Formula	Symmetry	System	Theory	Remark	Isotropic hyperfine constant a(²⁹Si) [MHz]	Anisotropic part b of the silicon-29 hyperfine interaction (where A∥ = a + 2b) [MHz]
diamond cubic Si	Fd-3m	Sn on Si's site next to a vacancy of Si, charge 0, spin 1, about D3d symmetry, nucleus: Si with 4 Si at 2.36 to 2.39 Å, 3.92 Å from the atom with the most spin, mean of 6 alike	HSE06	the ground state is unsure; the isotropic part lacks core polarization	-3.96	-0.94